DFT results

* Pt-Ag compound Pt7Ag5 (Pmm2, no. 25), neutral V_Pt center (site 2 of 5), supercell of 36 atoms, under platinum-rich conditions: MACE-MPA-0 (machine-learned potential) E_form 0.80 eV
* Zr4NbCN4 (R-3m, no. 166), neutral B_i center, 30-atom host supercell, chemical potentials taken from the elemental phases: r2SCAN+SOC E_form 4.27 eV
* CdIn2GeO6 (R3, no. 146), neutral V_Cd center, 40-atom host supercell, chemical potentials taken from the elemental phases: DFT-PBEsol E_form 4.84 eV
* La-Ru-Sn compound La5Ru2Sn (Fmmm, no. 69), neutral O_i center, 32-atom host supercell, chemical potentials taken from the elemental phases: SevenNet-l3i5 (machine-learned potential) E_form -4.96 eV
* KBO2 (R-3c, no. 167), neutral V_O center (4-fold site), 48-atom host supercell, chemical potentials taken from the elemental phases: mBEEF (remark: doubtful: it includes the strain energy of another functional's geometry) E_form 5.87 eV
* HfZrCTe (P63mc, no. 186), neutral Hf_Zr center, 32-atom host supercell, chemical potentials taken from the elemental phases: hybrid DFT (HSE06) (remark: doubtful: it includes the strain energy of another functional's geometry) E_form 0.27 eV
* InPb2I5 (indium lead iodide) (Fmmm, no. 69), neutral I_Pb center (site 2 of 2), 32-atom host supercell, chemical potentials taken from the elemental phases: DFT (r2SCAN) (remark: doubtful: the cell's symmetry or starting geometry may have kept it from a lower structure) E_form 3.35 eV
* Y-Pt-Ga compound YPt6Ga (P4/mmm, no. 123), neutral V_Pt center (next to 8 Pt and 4 Y), 32-atom host supercell, chemical potentials taken from the elemental phases: DFT (r2SCAN) E_form 1.51 eV